{"compound": "Ge", "space_group": "No. 227", "system": "periodically ordered alloy containing 1 Pb_Ge per 16 Ge lattice sites, cell formula Ge15Pb, SG F-43m, charge 0", "method": "DFT-r2SCAN", "remark": "good to about 1 Å³", "ΔV per Pb atom vs. the undoped host [Å3]": 16.5}